Calculated properties

With r2SCAN, for the best-conducting or the mean polarisation, we obtain for SrCa₃Bi₄ in Pm-3m an energy of the lowest plasmon for the best-conducting or the mean polarisation of 2.18 eV.
With r2SCAN+rVV10, we obtain for CsCuF₄ in P4/mbm (no spin) a density of 4.68 g/cm³ and a cohesive energy of 3.64 eV/atom.
With scattering in proportion to the density of states in r2SCAN with spin-orbit coupling, we obtain for TiSe₃ in Cmcm (temperature: 600) a Seebeck coefficient without doping at 600 K, with scattering in proportion to the density of states of 15 μV/K.
With GGA-PBEsol, we obtain for SbBO₃ in P2₁/c a static permittivity of 26.
With r²SCAN, we obtain for Ta₆GaSn in Pm-3 a volume of 18 Å³/atom.
With r2SCAN+rVV10, we obtain for In3AsSe3 in R3m a hole mass in the heaviest direction of 1.87 mₑ, a holes' distance to the next band at their edge of 0.36 eV, an electrons' least distance to the next band, among the states near their edge of 1.03 eV and a holes' least distance to the next band, among the states near their edge of 0.24 eV.
Calculations on BiSbI₂ in C2/m with r2SCAN+D4 yield a volume of 40 Å³/atom.
With r²SCAN, we obtain for CdPO₃ in P-31m a density-of-states mass of the electrons of 0.44 mₑ, an electron mass in the lightest direction of 0.35 mₑ, an electron mass in the heaviest direction of 0.75 mₑ, an electrons' distance to the next band at their edge of 5.00 eV, a density-of-states mass of the holes of 9.70 mₑ and a hole mass in the lightest direction of 1.59 mₑ.